Simulation summary

We ran PBEsol ΔSCF on HSE06 geometries on a Zr atom (bonded to 7 O at 1.99 to 2.62 Å; 3.3 Å from the defect's centre; 1.5 Å into the orthorhombic Hf0.5Zr0.5O2 from the interface) at an O vacancy with added N (charge +5; 1.0 Å into the amorphous SiO2 from the interface) in a stack of orthorhombic Hf0.5Zr0.5O2(100) slab supported on non-crystalline SiO2 (remark: atoms' shifts narrowly missed their lab check; one small model of the interface; the alloy is an ordered stand-in; includes a wider rearrangement of the stack; atoms move off their sites; the passivant doesn't stay bonded at the defect; a final state kept from drawing electrons into an empty level) and found that its core-level Zr 3d binding-energy shift (relative to the same atom without the defect) is 1.02 eV, its initial-state part of the Zr 3d shift (relative to the same atom without the defect) is 1.13 eV and its final-state (screening) part of the Zr 3d shift (relative to the same atom without the defect) is -0.11 eV. When a substitutional La impurity at the Hf site next to an O vacancy in HZO (HfZrO4) (#7) (polar orthorhombic phase, Hf and Zr in alternate (001) planes, charge +1, on the O site with 2 Hf at 2.04 to 2.13 Å and 1 Zr at 2.17 Å, atom: Zr with 6 O at 2.02 to 2.17 Å, 2.4 Å from the defect) is calculated with HSE06 ΔSCF on r2SCAN geometries (remark: such values missed their lab check, which had only other elements), the core-level Zr 3d binding-energy shift (relative to the perfect crystal) is 0.16 eV. When P on Si's site next to a vacancy of O in ZrSiO4 (I41/amd) (charge -3, atom: Zr with 7 O at 2.18 to 2.51 Å and 1 P at 2.40 Å, 2.4 Å from the defect) is calculated with HSE06 ΔSCF on r2SCAN geometries (remark: such values missed their lab check, which had only other elements), the core-level Zr 3d binding-energy shift (relative to the perfect crystal) is -2.92 eV. We ran PBEsol ΔSCF on HSE06 geometries on a Zr atom (bonded to 6 O at 1.98 to 2.21 Å; 4.4 Å from the defect's centre; 4.9 Å into the amorphous Hf0.5Zr0.5O2 from the SiO2/Hf0.5Zr0.5O2 interface nearest the channel's upper face) at interstitial H (charge +1; 4.9 Å into the amorphous Hf0.5Zr0.5O2 from the SiO2/Hf0.5Zr0.5O2 interface nearest the channel's upper face) in a stack of film of Hf0.5Zr0.5O2 on SiO2-covered Si(001) (remark: atoms' shifts narrowly missed their lab check; one small model of the interface; without the defect, a final state kept from drawing electrons into an empty level; a final state kept from drawing electrons into an empty level) and found that its core-level Zr 3d binding-energy shift (relative to the same atom without the defect) is 0.01 eV, its initial-state part of the Zr 3d shift (relative to the same atom without the defect) is 0.03 eV and its final-state (screening) part of the Zr 3d shift (relative to the same atom without the defect) is -0.02 eV. We ran PBEsol ΔSCF on HSE06 geometries on a Zr atom (bonded to 6 O at 2.04 to 2.35 Å; 2.3 Å from the defect's centre; 4.2 Å into the amorphous ZrO2 from the interface) at an O vacancy (charge 0; 5.6 Å into the amorphous ZrO2 from the interface) in a stack of amorphous ZrO2 on amorphous Al2O3 (remark: atoms' shifts narrowly missed their lab check; one small model of the interface) and found that its core-level Zr 3d binding-energy shift (relative to the mean line inside the amorphous ZrO2 without the defect) is -0.87 eV, its initial-state part of the Zr 3d shift (relative to the mean line inside the amorphous ZrO2 without the defect) is -0.01 eV and its final-state (screening) part of the Zr 3d shift (relative to the mean line inside the amorphous ZrO2 without the defect) is -0.86 eV. We ran PBEsol ΔSCF on r2SCAN geometries on a Zr atom (bonded to 5 O at 2.08 to 2.18 Å, 1 F at 2.24 Å and 1 N at 2.73 Å; bonded to the added F; 2.7 Å into the amorphous ZrO2 from the electrode's outer plane) at F on O's site (1.9 Å into the amorphous ZrO2 from the electrode's outer plane) in a stack of amorphous ZrO2 capacitor with TiN(001) electrodes and 5.2 excess O atoms per nm² (remark: atoms' shifts narrowly missed their lab check; one small model of the interface; a final state screened by an electron from the metal, up to 1 eV under the poorly screened one; the shift's zero is unsure by a few tenths of an eV) and found that its core-level Zr 3d binding-energy shift (relative to the mean line 3 to 5.5 Å from the metal in the amorphous ZrO2 without the defect) is 0.31 eV, its initial-state part of the Zr 3d shift (relative to the mean line 3 to 5.5 Å from the metal in the amorphous ZrO2 without the defect) is 0.53 eV and its final-state (screening) part of the Zr 3d shift (relative to the mean line 3 to 5.5 Å from the metal in the amorphous ZrO2 without the defect) is -0.22 eV. We ran HSE06 ΔSCF on r2SCAN geometries on a substitutional Zr impurity at the Si site next to a Cu interstitial in quartz (silica) (#154) (charge +1, atom: Zr with 4 O at 1.91 to 2.00 Å, part of the defect) (remark: such values missed their lab check, which had only other elements) and found that its core-level Zr 3d binding-energy shift (relative to Zr on Si's site at charge 0) is 1.14 eV. We ran PBEsol ΔSCF on r2SCAN geometries on a substitutional Zr impurity at the Al site next to a H interstitial in w-aluminum nitride (charge 0, atom: Zr with 1 H at 1.86 Å and 5 N at 2.05 to 2.92 Å, part of the defect) (remark: such values missed their lab check, which had only other elements) and found that its core-level Zr 3d binding-energy shift (relative to Zr on Al's site at charge +1) is -0.85 eV.